Simulation summary

MACE-MPA-0 (machine-learned potential) predicts that Li2NaSe9 [Imm2, #44] has an atomic volume of 25.9 Å^3/atom.
PBEsol gives Ca2SeTe [P-6m2] an atomic volume of 34.9 Å^3/atom.
PBEsol gives SrMgCd5 [I-4m2] an atomic volume of 23.0 Å^3/atom.
r2SCAN+rVV10 gives Si3Ge2Sn [I-4m2, #119] (uniaxially strained by -2.4% along [001]) an atomic volume of 22.7 Å^3/atom.